Calculated properties

Q: What does PET-OMat-S (machine-learned potential) give for TaIr2NiSi4 (Pm) (remark: without LO-TO splitting)?
A: The maximum zone-center phonon frequency (no LO-TO splitting) is 430 cm^-1.

Task: estimate the GW (G₀W₀@PBE) result for KNbO3 (P4mm) (+1.5% biaxial strain in the (001) plane).
Answer: theoretical band-gap energy 2.53 eV

Task: estimate the r2SCAN result for CdHgSSe (Pmm2, No. 25).
Answer: G_VRH 14.71 GPa, VRH Young's modulus 40.52 GPa, ν_VRH 0.377, isotropic aggregate VP 3.405 km/s and polycrystalline shear wave velocity 1.513 km/s

Q: What does r²SCAN+SOC give for Ge5C7 (P3m1, No. 156) ((0001) biaxial strain, ε∥ = -3%, ε⊥ = 0)?
A: The theoretical band-gap energy is 0.00 eV.